Simulation summary

NiAl (CsCl-type) Σ9[11̄0](221) STGB with Cl on Ni sites, number of solute atoms per unit GB area = 1.35 nm⁻² | r2SCAN (remark: not checked against measurements; a lower structure may exist) | ΔE_seg, most stable site, referenced to the like site in bulk NiAl (negative for binding) -1.26 eV